{"formula": "HfZrC2", "sg": "P4/mmm", "case": "ε_[001] = +0.5%, uniaxial", "xc": "PBE", "volume [Å³/atom]": 12.9}
{"formula": "NaBiO2", "sg": "C2/c", "xc": "PBE", "formation energy [eV/atom]": -1.35}
{"formula": "TaCoAl2", "sg": "I4/mmm", "xc": "LDA", "remark": "not the ground state", "net magnetic moment [μB/atom]": 0.03}
{"formula": "InBP2", "sg": "P-4m2", "case": "biaxial ε∥ = +2%, (001) plane", "xc": "LAK", "volume [Å³/atom]": 18.9}
{"formula": "Ba4As3", "sg": "I-43d", "case": "ε_[001] = -4.5%, uniaxial", "xc": "PBE+D4", "volume [Å³/atom]": 34.8}
{"formula": "Sn2SO3", "sg": "R-3m", "xc": "LAK", "remark": "doubtful: it includes the strain energy of another functional's geometry", "formation energy [eV/atom]": -1.41}
{"formula": "Si5Ge4Sn", "sg": "R3m", "case": "+0.8% biaxial strain in the (0001) plane", "xc": "GFN1-xTB (tight binding)", "volume [Å³/atom]": 24.0}
{"formula": "GeSiAs2O", "sg": "Cc", "case": "biaxial ε∥ = -3.6%, (100) plane", "xc": "PBEsol", "mean electron effective mass [m_e]": 0.29}
{"formula": "orthorhombic Mo2C", "case": "biaxial ε∥ = +3%, (001) plane", "xc": "r2SCAN", "density of states within about 0.4 eV of the Fermi level [states/eV per atom]": 0.586}
{"formula": "Mg4GaSb", "sg": "R-3m", "xc": "PBEsol", "remark": "doubtful", "density of states within about 0.2 eV of the Fermi level [states/eV per atom]": 0.185}
{"formula": "simple cubic Sb", "xc": "RPBE", "density of states within about 0.2 eV of the Fermi level [states/eV per atom]": 0.512, "mean Fermi velocity [10⁵ m/s]": 15.42}
{"formula": "perovskite KMgF3", "case": "biaxial ε∥ = +1%, (001) plane", "xc": "GW (G₀W₀@LDA)", "calculated band gap [eV]": 11.55}